Computed values

DFT-PBEsol predicts that a neutral magnesium vacancy in magnesium metasilicate perovskite (calculated in a cell of 40 atoms) has a total magnetization of the cell of 2 μB and a maximum spin magnetic moment on a single atom of 0.249 μB.